Simulation summary

AgPb₄O₄Cl in P4/n, No. 85 | r2SCAN and r2SCAN+rVV10 | electronic part of the relative permittivity (ε_el) 5.33 | ε_ionic 7.12 | optical index n 2.31 | double refraction 0.019 | below-gap reflectance 0.156 | electronic polarizability volume 29.3 Å³ per formula unit
yttrium manganese tin oxide (Y₂MnSnO₆) in R3, No. 146 | r2SCAN+U and HSE06 | electronic part of the relative permittivity (ε_el) 3.86 | ε_ionic 9.81 | optical index n 1.96 | double refraction 0.044 | below-gap reflectance 0.106 | electronic polarizability volume 15.3 Å³ per formula unit
cobalt rhodium fluoride (CoRhF₆) in P1̄, No. 2 | r2SCAN+U and HSE06 | electronic part of the relative permittivity (ε_el) 3.76 | ε_ionic 2.19 | optical index n 1.94 | double refraction 0.421 | below-gap reflectance 0.102 | electronic polarizability volume 11.1 Å³ per formula unit
Nd2CuO4 in Cmce | r2SCAN and HSE06 | electronic part of the relative permittivity (ε_el) 4.70 | optical index n 2.17 | double refraction 0.055 | below-gap reflectance 0.136 | electronic polarizability volume 12.1 Å³ per formula unit | highest infrared-active longitudinal optical mode frequency 736 cm^-1